DFT (r2SCAN) run on GaRh₄Sc₃ (R3̄m, no. 166), Si on the Ga site (Si_{Ga}), substituted fraction x = 1/4 finished: average DOS within approximately ±0.4 eV of the Fermi level = 0.379 states/eV per atom
hybrid DFT (HSE06) run on Zn₃RuLa₂ (R3̄m, no. 166), neutral Zn antisite on the La site (Zn_{La}), 24-atom host supercell finished: average DOS within approximately ±0.4 eV of the Fermi level = 0.476 states/eV per atom
WC run on AuTi₃H₃ (Pm3̄n, no. 223), W on the Ti site (W_{Ti}), substituted fraction x = 1/12 finished: average DOS within approximately ±0.4 eV of the Fermi level = 0.593 states/eV per atom
hybrid DFT (HSE06) run on NbTi₄Zr₂N₇ (R3̄m, no. 166), O on the N site (O_{N}) (site 2 of 4), 4.76% O doping finished: average DOS within approximately ±0.4 eV of the Fermi level = 0.291 states/eV per atom
DFT (r2SCAN) run on SrMg2Zn2Ge2 (R-3m), Li substituting for Zn, 1 in 8 (remark: doubtful) finished: average DOS within approximately ±0.4 eV of the Fermi level = 0.201 states/eV per atom
DFT (LDA) run on AlCu₃Ni₄ (Pmm2, no. 25), neutral vacant Cu site (Va_{Cu}) (site 3 of 3), 32-atom host supercell finished: average DOS within approximately ±0.4 eV of the Fermi level = 0.829 states/eV per atom
DFT (LDA) run on HfSeTe (P1, no. 1), neutral vacant Hf site (Va_{Hf}) (site 1 of 5), 30-atom host supercell finished: average DOS within approximately ±0.4 eV of the Fermi level = 0.293 states/eV per atom
DFT-PBEsol run on Ni₂KSb₂P₂ (Immm, no. 71) finished: average DOS within approximately ±0.4 eV of the Fermi level = 0.431 states/eV per atom
r2SCAN+SOC run on Mo₄NbTaP₆ (P6̄m2, no. 187), As on the P site (As_{P}) (next to 3 Mo and 3 Ta), substituted fraction x = 1/18 finished: average DOS within approximately ±0.4 eV of the Fermi level = 0.431 states/eV per atom
DFT (LDA) run on NiMo₃ (Pm3̄n, no. 223) finished: average DOS within approximately ±0.4 eV of the Fermi level = 1.066 states/eV per atom
DFT (r2SCAN) run on Pt5Al3 (Pbam) finished: average DOS within approximately ±0.4 eV of the Fermi level = 0.276 states/eV per atom
DFT (LDA) run on AlNi (P3̄m1, no. 164), neutral interstitial O atom (Oᵢ), 54-atom host supercell finished: average DOS within approximately ±0.4 eV of the Fermi level = 1.115 states/eV per atom, electron spin polarization in an energy window around EF = -0.55 %, net spin magnetic moment per cell = 0.149 μ_B, maximum local spin moment = 0.014 μ_B